Crystal & Space group & System & Method & Remark & Ionization potential [eV] \\
\hline
BaCu2SnSe4 & Ama2 & (100) surface & DFT-r2SCAN & - & 3.8 \\
(100) SrAlSiN$_3$ surface & P2$_1$ & - & DFT-r2SCAN & - & 3.6 \\
(101) Rb$_5$YO$_4$ surface & Pmmn & - & DFT-r2SCAN & - & 2.6 \\
(001) Rb$_2$CrO$_4$ surface & Pnma & NSP calculation & DFT-r2SCAN & - & 5.5 \\
(011) Ti$_2$GeO$_6$ surface & Ibam & - & DFT-r2SCAN & - & 8.2 \\
scheelite-type LuVO4 & I41/a & (001) surface & DFT-r2SCAN & - & 7.7 \\
(100) RuSeS surface & P2$_1$3 & - & DFT-r2SCAN & - & 5.2 \\
(112) ordered Ga$_{0.5}$Al$_{0.5}$Sb surface & P-4m2 & - & DFT-r2SCAN & - & 4.9 \\
(121) HoRhO$_3$ perovskite surface & - & - & DFT-r2SCAN & 4f levels left out & 5.2 \\
(110) LiGaS$_2$ surface & I-42d & - & r²SCAN+rVV10 & - & 6.6 \\
(001) K$_3$Ca$_2$Cl$_7$ surface & I4/mmm & - & r²SCAN+rVV10 & - & 7.1 \\
(100) alpha-MnB$_2$O$_4$ surface & - & - & r²SCAN+U & - & 5.2 \\
(20-1) Ag$_4$In$_3$Sb(SeO$_4$)$_8$ surface & C2/m & - & DFT-r2SCAN & - & 6.0 \\
(001) Na$_2$CuTaSe$_4$ surface & C2/c & - & DFT-r2SCAN & - & 5.0 \\
(112) ordered In$_{0.5}$Al$_{0.5}$Bi surface & P-4m2 & - & r²SCAN+rVV10 & - & 4.4 \\
(001) Rb$_3$Ca$_2$F$_7$ surface & I4/mmm & - & DFT-r2SCAN & - & 6.8 \\